At the GGA-PBEsol level, a neutral Mg_Zr center (next to 12 Zr) in MgZr3 (space group P4/mmm) (Mg-rich limit, 36-atom supercell) shows a formation energy of 0.2 eV. At the DFT-LDA level, a two-dimensional (2D) nanosheet of ScTaO4 (space group P2/m) (layer count 1) shows an ionization energy of 8.3 eV. At the OFR2 level, Pd6BBi2 (space group Fm-3m) (remark: doubtful: it includes the strain energy of another functional's geometry) shows a formation energy of -0.2 eV per atom. According to r²SCAN, Ge substituting for As (next to 4 Al) in GaAl3N2As2 (space group P3m1) (1 in 8) has a density of states within about 0.4 eV of the Fermi level of 0.119 states/eV per atom.